cubic SrRu₄Sb₁₂ (space group Im-3, No. 204) by r²SCAN → lightness (L*) 77, a* 1, CIE 1976 b* coordinate -3, CIELAB chroma 3
rhombohedral PtCuZn₆ (space group R-3m, No. 166) by r²SCAN → Im ε_inter at ħω = 0.5 eV 39, Im ε_inter at ħω = 0.75 eV 29, Im ε_inter at ħω = 1 eV 12, Im ε_inter at ħω = 1.25 eV 10, Im ε_inter at ħω = 1.5 eV 12, Im ε_inter at ħω = 2 eV 19
rhombohedral SnP₂S₆ (space group R3, No. 146) by r²SCAN+rVV10 → B/G 1.44, speed of longitudinal sound waves 3.96 km/s, transverse elastic wave velocity v_t 2.37 km/s, Debye-averaged speed of sound 2.63 km/s, Debye characteristic temperature 276 K, amorphous limit of the lattice thermal conductivity 0.61 W/mK
LaNiCuAl2 (space group P4/nmm) by r²SCAN → reflectivity (450 nm) 52 %, reflectivity (550 nm) 52 %, reflectivity (633 nm) 57 %, reflectivity (650 nm) 59 %